{"compound": "amorphous InGaZnO4 (cooled at 3 K/ps)", "system": "interstitial H (charge 0; as H on metal; nearest metals Zn at 1.7 Å, Ga at 2.1 Å, Zn at 2.8 Å, Ga at 3.2 Å and In at 3.4 Å)", "method": "HSE06 on r2SCAN geometries", "remark": "not checked against measurements; a learned potential made the glass; this form is never the stable one in HSE06", "overall ESR hyperfine broadening from In, Ga and H nuclei (standard deviation σ) [mT]": 17.9, "standard deviation of the full EPR spectrum due to In, Ga and H hyperfine splittings excluding the largest-contributing nucleus [mT]": 4.8, "spin participation number divided by the number of atoms in the cell (N ≈ 170)": 0.033}